Simulation summary

cubic YReCo4 (No. 216) by r2SCAN+rVV10 => density of states within about 0.2 eV of the Fermi level 0.963 states/eV per atom, spin polarisation near the Fermi level -74.58 %, largest spin moment on one atom 1.806 μB
InB3P3As (Cm), +1% biaxial strain in the (001) plane by PBEsol => density of states within about 0.2 eV of the Fermi level 0.052 states/eV per atom, energy relative to the unstrained cell 1.786 meV/atom, mean in-plane stress, positive in tension 2.001 GPa
cubic Nb3In (No. 223), (001) in-plane biaxial strain of +2%, no out-of-plane cell relaxation by LDA => density of states within about 0.2 eV of the Fermi level 1.680 states/eV per atom
Au6InSn (Cmmm), +2.25% shear strain between [100] and [010] by r2SCAN-L => density of states within about 0.2 eV of the Fermi level 0.357 states/eV per atom